Formula; Functional; Interfacial energy [J m⁻²]
interface between Nb and Si (001); DFT (r2SCAN); -0.592